PBEsol+DMFT gives SrRuO3 (I4/mcm) a largest long-lived d-shell local moment in the paramagnetic state of 1.203 μB and a highest instantaneous on-site magnetic moment of the d electrons of 1.845 μB. PBEsol+DMFT predicts that MnCo7 (P4/mmm) has a largest long-lived d-shell local moment in the paramagnetic state of 1.781 μB and a highest instantaneous on-site magnetic moment of the d electrons of 2.642 μB. PBEsol+DMFT predicts that a (110) slab of B2 RhZn (t<sub>film</sub> = 18.9 Å) has a largest long-lived d-shell local moment in the paramagnetic state of 0.164 μB, a highest instantaneous on-site magnetic moment of the d electrons of 1.095 μB and a quasi-particle mass in units of the bare band mass of 1.222. PBEsol+DMFT predicts that Ga5 Mn2 (P4/mbm) has a largest long-lived d-shell local moment in the paramagnetic state of 1.941 μB and a highest instantaneous on-site magnetic moment of the d electrons of 2.611 μB. PBEsol+DMFT predicts that a nickel atom occupying a platinum lattice site (NiPt) in L10 CoPt (site fraction 1/16) has a largest long-lived d-shell local moment in the paramagnetic state of 1.224 μB and a highest instantaneous on-site magnetic moment of the d electrons of 1.780 μB. PBEsol+DMFT gives a (100) slab of Ba1 Pd1 Rh1 Sb2 (P4/nmm) (t<sub>film</sub> = 9.4 Å) a largest long-lived d-shell local moment in the paramagnetic state of 0.098 μB, a highest instantaneous on-site magnetic moment of the d electrons of 1.166 μB and a quasi-particle mass in units of the bare band mass of 1.057. PBEsol+DMFT gives Ca2 La1 O6 Ru1 (R-3) a largest long-lived d-shell local moment in the paramagnetic state of 2.432 μB and a highest instantaneous on-site magnetic moment of the d electrons of 2.734 μB. PBEsol+DMFT gives an iridium atom occupying a rhodium lattice site (IrRh) (next to 1 P) in As1 Ni2 P1 Rh2 (P4mm) (site fraction 1/8) a largest long-lived d-shell local moment in the paramagnetic state of 0.050 μB and a highest instantaneous on-site magnetic moment of the d electrons of 1.193 μB. PBEsol+DMFT predicts that NiAl6 (P-1) has a largest long-lived d-shell local moment in the paramagnetic state of 0.029 μB, a highest instantaneous on-site magnetic moment of the d electrons of 0.936 μB and a quasi-particle mass in units of the bare band mass of 1.032. PBEsol+DMFT predicts that a (001) slab of Fe2 Ir1 (C2/m) (t<sub>film</sub> = 11.7 Å) has a largest long-lived d-shell local moment in the paramagnetic state of 2.589 μB and a highest instantaneous on-site magnetic moment of the d electrons of 2.825 μB. PBEsol+DMFT gives a hafnium atom occupying a titanium lattice site (HfTi) (site 2 of 2) in C2 N1 Ti3 (C2/m) (site fraction 1/15) a largest long-lived d-shell local moment in the paramagnetic state of 0.062 μB and a highest instantaneous on-site magnetic moment of the d electrons of 1.482 μB. PBEsol+DMFT predicts that Ag1 Mn1 S4 Ti1 (Imma) has a largest long-lived d-shell local moment in the paramagnetic state of 3.401 μB and a highest instantaneous on-site magnetic moment of the d electrons of 3.607 μB. PBEsol+DMFT predicts that a (11-20) slab of Br3 Ni1 Rb1 (P6<sub>3</sub>/mmc) (t<sub>film</sub> = 10.9 Å) (remark: not the ground state) has a largest long-lived d-shell local moment in the paramagnetic state of 1.885 μB and a highest instantaneous on-site magnetic moment of the d electrons of 1.917 μB. PBEsol+DMFT gives a fluorine atom occupying an oxygen lattice site (FO) in O1 Sc2 Sn2 Ti2 (I4/mmm) (site fraction 1/5) a largest long-lived d-shell local moment in the paramagnetic state of 0.464 μB and a highest instantaneous on-site magnetic moment of the d electrons of 1.680 μB. PBEsol+DMFT predicts that Al2 Rh1 W1 (Cmmm) has a largest long-lived d-shell local moment in the paramagnetic state of 0.057 μB, a highest instantaneous on-site magnetic moment of the d electrons of 1.092 μB and a quasi-particle mass in units of the bare band mass of 1.028. PBEsol+DMFT gives Hf2 N2 Ti1 Zr1 (Amm2) a largest long-lived d-shell local moment in the paramagnetic state of 0.070 μB, a highest instantaneous on-site magnetic moment of the d electrons of 1.493 μB and a quasi-particle mass in units of the bare band mass of 1.050. PBEsol+DMFT gives a copper atom occupying a titanium lattice site (CuTi) in B2 TiRu (Pm-3m) (site fraction 1/16) a largest long-lived d-shell local moment in the paramagnetic state of 0.070 μB and a highest instantaneous on-site magnetic moment of the d electrons of 1.558 μB. PBEsol+DMFT gives CdCuBi4S8 (C2/m) a largest long-lived d-shell local moment in the paramagnetic state of 0.085 μB, a highest instantaneous on-site magnetic moment of the d electrons of 0.463 μB and a quasi-particle mass in units of the bare band mass of 1.032. PBEsol+DMFT predicts that Ni substituting for Cr in InCrO2 (R-3m) (1 in 7) has a largest long-lived d-shell local moment in the paramagnetic state of 2.914 μB and a highest instantaneous on-site magnetic moment of the d electrons of 3.062 μB. PBEsol+DMFT gives a germanium atom occupying an oxygen lattice site (GeO) in Cu1 O1 (P4<sub>2</sub>/mmc) (25% Ge-doped) a largest long-lived d-shell local moment in the paramagnetic state of 0.000 μB and a highest instantaneous on-site magnetic moment of the d electrons of 0.392 μB. PBEsol+DMFT gives CsVP2S7 (C2) a largest long-lived d-shell local moment in the paramagnetic state of 2.050 μB and a highest instantaneous on-site magnetic moment of the d electrons of 2.354 μB. PBEsol+DMFT predicts that a fluorine atom occupying an oxygen lattice site (FO) in Ba2 Mn1 O6 W1 (I4/mmm) (site fraction 1/18) (remark: not the ground state) has a largest long-lived d-shell local moment in the paramagnetic state of 4.778 μB and a highest instantaneous on-site magnetic moment of the d electrons of 4.801 μB. PBEsol+DMFT gives a (001) slab of O6 Ta1 Ti2 (P4<sub>2</sub>/mnm) (t<sub>film</sub> = 8.9 Å) a largest long-lived d-shell local moment in the paramagnetic state of 0.902 μB and a highest instantaneous on-site magnetic moment of the d electrons of 1.386 μB. PBEsol+DMFT predicts that Pd1 Pt3 Si4 (Pm) has a largest long-lived d-shell local moment in the paramagnetic state of 0.011 μB, a highest instantaneous on-site magnetic moment of the d electrons of 0.775 μB and a quasi-particle mass in units of the bare band mass of 1.003. PBEsol+DMFT predicts that the (110) surface of Y2NiF8 (C2/m) (11.0 Å film) has a largest long-lived d-shell local moment in the paramagnetic state of 1.929 μB and a highest instantaneous on-site magnetic moment of the d electrons of 1.947 μB. PBEsol+DMFT gives CrRu2 (C2/m) a largest long-lived d-shell local moment in the paramagnetic state of 0.487 μB, a highest instantaneous on-site magnetic moment of the d electrons of 2.125 μB and a quasi-particle mass in units of the bare band mass of 1.343. PBEsol+DMFT predicts that Ni1 Ta1 Ti2 (P4/mmm) has a largest long-lived d-shell local moment in the paramagnetic state of 0.134 μB, a highest instantaneous on-site magnetic moment of the d electrons of 1.630 μB and a quasi-particle mass in units of the bare band mass of 1.173. PBEsol+DMFT gives a neutral ruthenium-on-tantalum antisite defect (RuTa) in Fe1 Ru2 Ta1 (Fm-3m) (supercell size: 32 atoms) a largest long-lived d-shell local moment in the paramagnetic state of 2.829 μB and a highest instantaneous on-site magnetic moment of the d electrons of 2.993 μB. PBEsol+DMFT predicts that B2 NiMn (Pm-3m) has a largest long-lived d-shell local moment in the paramagnetic state of 3.641 μB and a highest instantaneous on-site magnetic moment of the d electrons of 3.772 μB. PBEsol+DMFT gives Cs2NiCl5 (I4mm) a largest long-lived d-shell local moment in the paramagnetic state of 1.034 μB and a highest instantaneous on-site magnetic moment of the d electrons of 1.383 μB. PBEsol+DMFT predicts that Te4 Ti5 (I4/m) has a largest long-lived d-shell local moment in the paramagnetic state of 0.251 μB and a highest instantaneous on-site magnetic moment of the d electrons of 1.704 μB. PBEsol+DMFT predicts that a (001) slab of La2 Rh2 Zn1 (C2/c) (t<sub>film</sub> = 3.8 Å) has a largest long-lived d-shell local moment in the paramagnetic state of 0.025 μB, a highest instantaneous on-site magnetic moment of the d electrons of 1.148 μB and a quasi-particle mass in units of the bare band mass of 1.023.